Computed values

| Compound | Case | Theory | Distance from F to Ga (the 2 nearest Ga) [Å] | Stretching force constant between F and Ga (the 2 nearest Ga) [eV/Å²] | Distance from F to O (the 6 nearest O) [Å] | Stretching force constant between F and O (the 6 nearest O) [eV/Å²] |
|---|---|---|---|---|---|---|
| alpha-Ga2O3 | F in an interstitial position (F_i), charge state -1 | r2SCAN | 1.89 | 8.0 | 2.28 | 6.9 |